Calculated properties

1. pyrochlore Sm2Mo2O7: r²SCAN (remark: 4f levels left out) computed band gap 0.0 eV
2. Ag33 In8 Sm7 (R3m): r²SCAN (remark: 4f levels left out) computed band gap 0.0 eV
3. Au1 C2 Cs1 (P4/mmm): HSE computed band gap 2.7 eV
4. InRhS3 (R-3): r2SCANh computed band gap 1.7 eV
5. La2CeAs3 (P-3m1): HSE computed band gap 0.0 eV
6. Cs2 Fe1 O4 Ti1 (I-4): GGA-PBE computed band gap 0.2 eV
7. Br2 Li1 O4 Sb3 (Amm2): r²SCAN computed band gap 2.0 eV
8. Ba3 O5 Tl4 (R3m), start: r²SCAN: GW (G0W0 from r2SCAN) computed band gap 2.6 eV
9. Au1 F4 Rb1 (I4/mcm): G0W0 with spin-orbit coupling computed band gap 7.0 eV
10. Ru3Be5Si (Amm2), no spin: r²SCAN computed band gap 0.0 eV
11. B6 Fe4 O13 (P63mc): r2SCAN+U computed band gap 1.1 eV
12. B1 Cr1 O7 V1 (P1): r2SCAN+U computed band gap 2.4 eV
13. B2 O4 Zn1 (R-3), start: r²SCAN: GW (G0W0 from r2SCAN) computed band gap 8.1 eV
14. Ni3 Si1 V2 (R-3m): r²SCAN computed band gap 0.0 eV
15. Ag2 O4 Sc1 Y1 (Pnnm): GGA-PBE computed band gap 2.3 eV
16. Pb2 Rb2 Se3 (I213): r2SCAN+rVV10 computed band gap 1.6 eV
17. AlAcTeO6 (P312): HSE computed band gap 5.3 eV
18. Mg2ZnN2 (P63/mmc): r2SCANh computed band gap 1.4 eV
19. C1 K4 O3 Te2 (P-3m1): DD-r2SCANH with spin-orbit coupling computed band gap 2.9 eV
20. Na4 S4 Sn1 (P-421c): r2SCANh computed band gap 3.3 eV [experimental value: Na4 S4 Sn1 (tetragonal, second modification): band gap 3.25 eV]
21. Ni1 O6 Pb1 Si2 (C2/c): r2SCAN+U computed band gap 3.9 eV
22. Al2 Se1 Te2 (Imm2): HSEsol computed band gap 2.6 eV
23. HfZr3O8 (I-42m): HSE computed band gap 5.8 eV
24. Be1 Ru1 Si1 (I4mm): GGA-PBE computed band gap 0.0 eV